Calculated properties

According to GFN1-xTB (tight binding), ordered InP$_{0.5}$As$_{0.5}$ [P$\bar{4}$m2, No. 115] has an E − E(R3m ordering) of -4.387 meV/atom.
At the revPBE level, B$_2$NP [R3m, No. 160] (ordered Pm structure with 50% unlike-atom pairs) (remark: doubtful: it includes the strain energy of another functional's geometry) shows an E − E(R3m ordering) of -0.005 meV/atom.
At the PBE level, Sc$_4$In$_3$N$_7$ [R$\bar{3}$m, No. 166] (ordered R$\bar{3}$m structure with 14% unlike-atom pairs) shows an E − E(R3m ordering) of -8.301 meV/atom.
At the PBE level, ordered GeSe$_{0.25}$S$_{0.75}$ [Pm, No. 6] shows an E − E(R3m ordering) of -0.825 meV/atom.
At the r2SCAN+D3(BJ) level, ordered Ga$_{0.5}$Al$_{0.5}$As [F$\bar{4}$3m, No. 216] (remark: doubtful: it includes the strain energy of another functional's geometry) shows an E − E(R3m ordering) of 0.027 meV/atom.
At the r2SCAN level, Ga2PSb [P-4m2] shows an E − E(R3m ordering) of -12.64 meV/atom.
According to optB88-vdW, ordered ZnS$_{0.5}$Se$_{0.5}$ [P$\bar{4}$m2, No. 115] has an E − E(R3m ordering) of -2.825 meV/atom.
According to TPSS, Y3Sc4N7 [R-3m] (R-3m order with 14% unlike pairs) (remark: doubtful: it includes the strain energy of another functional's geometry) has an E − E(R3m ordering) of 1.476 meV/atom.
According to PBEsol, LiGaSe$_2$ [P$\bar{4}$m2, No. 115] (ordered Pm structure with 67% unlike-atom pairs) has an E − E(R3m ordering) of -86.71 meV/atom.
According to r2SCAN+D3(BJ), Al$_2$NP [P$\bar{4}$m2, No. 115] (ordered Pm structure with 67% unlike-atom pairs) has an E − E(R3m ordering) of -68.67 meV/atom.
At the r2SCAN level, Na$_3$LiBrCl$_3$ [Imm2, No. 44] (remark: doubtful: it includes the strain energy of another functional's geometry) shows an E − E(R3m ordering) of 1.378 meV/atom.
According to MACE-MPA-0+D3(BJ) (machine-learned potential), CdHgS2 [Ima2] has an E − E(R3m ordering) of 0.206 meV/atom.
According to PET-MAD-S 1.6+D3(BJ) (machine-learned potential), ordered CdSe$_{0.5}$Te$_{0.5}$ [P$\bar{4}$m2, No. 115] has an E − E(R3m ordering) of -5.306 meV/atom.